Within DFT-r2SCAN, Ru substituting for Al at the coincidence interface of Al-terminated θ-CuAl2(001) with O-terminated α-quartz SiO2(0001) (substituting on the most open Al site, one solute atom per 1.08 nm², matched at 3:5 surface cells, rotated by 15°, SiO2 strained by 3.5% and -0.4%) (remark: not checked against measurements; an idealized interface, with no sites tried inside the SiO2; the partner has distorted; a lower, rearranged form isn't counted; may depend strongly on the coverage) is found to have a solute segregation energy, referenced to a substitutional site in bulk CuAl$_2$ (negative values favour segregation) of 0.26 eV.
Mo substituting on the Cu site at the (211) twin interface in the θ phase CuAl$_2$ (one segregated atom for every 0.74 nm² of boundary) was studied in DFT-PBEsol (remark: not checked against measurements), where its solute binding energy at the most stable site relative to a substitutional site in bulk CuAl$_2$, negative if bound equals -0.65 eV.
Within DFT-r2SCAN, Ti substituting for Al at the coincidence interface of Al-terminated θ-CuAl2(001) with Ti(0001) (substitution at the Al site under greatest compression, one solute per 1.08 nm², 3:15 surface-cell ratio, relative rotation 15°, Ti under 0.1% and -3.6% strain) (remark: not checked against measurements; an idealized interface, with no sites tried inside the Ti; the partner has distorted; the host has moments that may be an artifact; the interface was relaxed in a higher electronic state) is found to have a solute segregation energy, referenced to a substitutional site in bulk CuAl$_2$ (negative values favour segregation) of 0.73 eV.